{"formula": "reaction Mo(cyclo[CCHCHCHCHCH])(C6H6)* → Mo(C6H6)* + cyclo[CCHCHCHCHCH]* on Si-terminated hexagonal MoSi2(10-11)", "xc": "r2SCAN+rVV10//rev-vdW-DF2", "remark": "the same calculation in rev-vdW-DF2 missed its lab check", "activation barrier from the adsorbed reactant [eV]": 0.05}
{"formula": "Mo–O bond scission of MoO* to Mo* + O* over the Si termination of Mo5Si3(110)", "xc": "r2SCAN+rVV10//rev-vdW-DF2", "remark": "the same calculation in rev-vdW-DF2 missed its lab check; the saddle has no imaginary mode on a rigid slab", "activation barrier from the adsorbed reactant [eV]": 0.72}